Calculated properties

[r2SCAN+rVV10] C₁₆H₁₅N₃O₂S in P1̄, No. 2: 2p orbital population per N atom (occupied states) = 3.1, band center ε_2p − E_VBM of occupied N states = -4.16 eV, 3p orbital population per S atom (occupied states) = 1.7, band center ε_3p − E_VBM of occupied S states = -7.04 eV
[DFT (r2SCAN)] LaRuSn2 in Cmcm: electric field gradient (EFG) V_zz at lanthanum nuclei = -11.3 ×10²¹ V/m², η of the EFG at La = 0.82, unsigned quadrupole coupling constant (QCC) of La = 56.2 MHz, max. NQR freq. (La) = 11.2 MHz, electric field gradient (EFG) V_zz at ruthenium nuclei = -4.76 ×10²¹ V/m², η of the EFG at Ru = 0.86
[DFT (r2SCAN)] AgCuTiSe₃ in P2₁/m, No. 11: band gap E_g neglecting spin-orbit coupling (r2SCAN) = 0.25 eV
[DFT (r2SCAN)] TaVGaC in P-3m1: volume = 13 Å3/atom
[DFT (r2SCAN)] Pr3Os2O10 in C2/m: total magnetic moment without the 4f contribution = 0.00 μB per formula unit
[DFT (r2SCAN)] Nb₅Zn in P4/mmm, No. 123: density of states at the Fermi energy = 0.95 per eV per atom
[r2SCAN with spin–orbit coupling] BaCa₆O(AsO₄)₄ in R3̄m, No. 166: valence-band spin splitting = 0.00 meV, VB spin-splitting coefficient α = 0.00 eV Å, spin splitting of the conduction band = 0.00 meV, spin-splitting parameter α of the conduction band = 0.00 eV Å
[DFT (r2SCAN)] Sr₂MgN₂ in Ibam, No. 72: 2p orbital population per N atom (occupied states) = 4.9, band center ε_2p − E_VBM of occupied N states = -1.56 eV
[r2SCAN+rVV10] Y₂CuTe in Cmcm, No. 63: compression modulus = 69 GPa
[DFT (r2SCAN)] CaScRuO₆ in P3̄1c, No. 163: net magnetization = 0.10 T, spin polarization of the density of states at the Fermi level = 100 %
[DFT (r2SCAN)] CoInTaS₃ in P2₁/m, No. 11: compression modulus = 40 GPa
[DFT (r2SCAN)] MoCo₂Ir in Cmcm, No. 63: modulus of the Co atomic spin moment with SO coupling = 1.35 Bohr magnetons
[r2SCAN+U] CoSO4 in Pnma: compression modulus = 84 GPa
[DFT (r2SCAN)] Sr₂Zn₃Al₂ in C2/m, No. 12: ⟨q_Bader⟩(Sr) = 1.26 e, ⟨q_Bader⟩(Zn) = -0.86 e, ⟨q_Bader⟩(Al) = 0.03 e
[r2SCAN+rVV10] Sr5As2OS in P4/mmm: energy above the convex hull = 66 meV atom⁻¹, E_coh = 4.37 eV atom⁻¹, density ρ = 4.21 g/cc
[DFT (r2SCAN)] Zr5GaSb2 in I4/mcm: interband ε_2 averaged over 800–2500 nm = 37